ωB97X-D3(BJ) run on the transition state of the gas-phase silylation AlCl3 + SiHCl3 → Al(SiCl3)Cl2 + HCl, singlet path finished: breaking aluminum–chlorine bond distance = 2.31 angstrom, MBO(Al–Cl) for the breaking bond = 0.67, breaking hydrogen–silicon bond distance = 2.02 angstrom, MBO(H–Si) for the breaking bond = 0.24, forming Al–Si bond length = 2.54 angstrom, Mayer bond order (MBO) of the Al–Si bond being formed = 0.58